DFT results

Formula & Space group & Functional & Theoretical band-gap energy [eV] \\
\hline
Ba2HfO4 & I4/mmm & r2SCAN+U & 3.8 \\
Sb4TeSe5 & Cm & HSE06 hybrid DFT & 0.8 \\
Ba2ZnWO6 & Fm-3m & HSE06 hybrid DFT & 4.5 \\
Zn3Al2Sb2Te3 & C2 & DD-r2SCANH with spin-orbit coupling & 2.2 \\